rhombohedral Ta7Li6 (R-3m), keeping the Ta7Cu6 lattice by DFT (r2SCAN) => mean distance to the nearest neighbour 2.503 Å, mean distance from the Li site to its 12 nearest neighbours 2.717 Å
trigonal MgZn5Se2Te4 (P3m1), keeping the MgCd5Se2Te4 lattice by DFT-PBEsol => mean distance to the nearest neighbour 2.688 Å, mean distance from the Zn site to its 4 nearest neighbours 2.718 Å
cubic MnIr2Sn (Fm-3m), keeping the MnIr2Ga lattice by DFT-PBEsol => mean distance to the nearest neighbour 2.603 Å, mean distance from the Sn site to its 8 nearest neighbours 2.603 Å
B2 ruthenium monoaluminide (Pm-3m), strained +3% in shear between [001] and [110] by DFT (r2SCAN) => mean distance to the nearest neighbour 2.546 Å, shortest distance from Ru to its first shell of neighbours 2.546 Å, longest distance from Ru to its first shell of neighbours 2.619 Å
tetragonal MgLa3Ce3Sn (P-4m2), (110)-plane biaxial strain: +3%, cell clamped out of plane by DFT-PBEsol => mean distance to the nearest neighbour 3.440 Å, shortest distance from Ce to its first shell of neighbours 3.440 Å, longest distance from Ce to its first shell of neighbours 3.543 Å
hcp aluminium (P6_3/mmc), ε = +1.6% along [0001], all other strain components zero by DFT (r2SCAN) (remark: doubtful: the k-mesh, or the interpolation on it, may be too coarse) => mean distance to the nearest neighbour 2.821 Å, shortest distance from Al to its first shell of neighbours 2.821 Å, longest distance from Al to its first shell of neighbours 2.861 Å
K2MnS2 (Ibam), +1.5% uniaxial strain along [100], other dimensions held by DFT (r2SCAN) => mean distance to the nearest neighbour 2.741 Å, shortest distance from S to its first shell of neighbours 2.446 Å, longest distance from S to its first shell of neighbours 2.446 Å
cubic FeCo2Pb (Fm-3m), keeping the FeCo2Ga lattice by DFT (r2SCAN) => mean distance to the nearest neighbour 2.456 Å, mean distance from the Pb site to its 8 nearest neighbours 2.456 Å
RuFeCo4 (Pmmm), on the lattice of RuFeIr4 by DFT-PBEsol => mean distance to the nearest neighbour 2.656 Å, mean distance from the Co site to its 12 nearest neighbours 2.670 Å
tetragonal Rh4Ru5 (I4/mmm), keeping the Rh4Ni5 lattice by DFT (r2SCAN) => mean distance to the nearest neighbour 2.569 Å, mean distance from the Ru site to its 12 nearest neighbours 2.585 Å
TiCo4Ge3 (I4/mmm), +2.4% biaxial strain in the (001) plane, other dimensions held by DFT-PBEsol => mean distance to the nearest neighbour 2.500 Å, shortest distance from Ti to its first shell of neighbours 2.537 Å, longest distance from Ti to its first shell of neighbours 2.954 Å
HfTi3C3Si (R3m), +1% uniaxial strain along [0001], other dimensions held by DFT (r2SCAN) => mean distance to the nearest neighbour 2.222 Å, shortest distance from Ti to its first shell of neighbours 2.103 Å, longest distance from Ti to its first shell of neighbours 2.254 Å
YSc4Ni5 (P4/mmm), on the lattice of YSc4Ir5 by DFT (r2SCAN) => mean distance to the nearest neighbour 2.793 Å, mean distance from the Ni site to its first shell of neighbours 2.959 Å
rhombohedral Zr3TaNb8 (R3m), keeping the Zr3TaCr8 lattice by DFT (r2SCAN) => mean distance to the nearest neighbour 2.629 Å, mean distance from the Nb site to its 6 nearest neighbours 2.494 Å
hexagonal molybdic anhydride (P6_3) by DFT (r2SCAN) (remark: doubtful) => mean distance to the nearest neighbour 1.763 Å
tetragonal ordered Ta0.5Nb0.5Zn2Tl (P4/mmm), (110)-plane biaxial strain: +1%, cell clamped out of plane by DFT (r2SCAN) => mean distance to the nearest neighbour 2.896 Å, shortest distance from Ta to its first shell of neighbours 2.891 Å, longest distance from Ta to its first shell of neighbours 2.944 Å
rhombohedral BaLi4Sb2 (R-3m), strained +4.5% in shear between [0001] and [11-20] by DFT (r2SCAN) => mean distance to the nearest neighbour 2.899 Å, shortest distance from Li to its first shell of neighbours 2.765 Å, longest distance from Li to its first shell of neighbours 3.252 Å
FrKMnF5 (Pmmm), +1.8% shear strain between [001] and [100] by hybrid DFT (HSE06) => mean distance to the nearest neighbour 2.185 Å, shortest distance from Fr to its first shell of neighbours 3.180 Å, longest distance from Fr to its first shell of neighbours 3.346 Å
hexagonal RbZrBr3 (P6_3/mmc), keeping the RbTiBr3 lattice by DFT-PBEsol => mean distance to the nearest neighbour 2.902 Å, mean distance from the Zr site to its 8 nearest neighbours 2.780 Å
monoclinic Ta2NbPO10 (Cm), keeping the Ta2NbVO10 lattice by DFT-PBEsol => mean distance to the nearest neighbour 1.761 Å, mean distance from the P site to its 5 nearest neighbours 1.783 Å
SrSbAsO6 (P312), +4.5% shear strain between [1-100] and [0001] by DFT (r2SCAN) => mean distance to the nearest neighbour 1.933 Å, shortest distance from Sb to its first shell of neighbours 1.985 Å, longest distance from Sb to its first shell of neighbours 1.991 Å
orthorhombic Nb6Cr5Ni (Immm), keeping the Nb6Mo5Ni lattice by DFT (r2SCAN) => mean distance to the nearest neighbour 2.739 Å, mean distance from the Cr site to its first shell of neighbours 2.863 Å
rhombohedral Sn3CuNi2 (R-3c), keeping the Sn3CuAg2 lattice by DFT (r2SCAN) => mean distance to the nearest neighbour 2.709 Å, mean distance from the Ni site to its 8 nearest neighbours 2.783 Å
RaPbCl6 (R-3), on the lattice of RaSnCl6 by hybrid DFT (HSE06) => mean distance to the nearest neighbour 2.627 Å, mean distance from the Pb site to its 6 nearest neighbours 2.523 Å